| Formula | Symmetry | System | Method | Remark | ω_max(Γ) [cm-1] |
|---|---|---|---|---|---|
| ZrVSe2Te2 | P3m1 | - | rVV10 | without LO-TO splitting | 244 |
| platinous sulfide | P42/mmc, tetragonal | uniaxial strain ∥ [100]: -0.5% | DFT (r2SCAN) | without LO-TO splitting | 474 |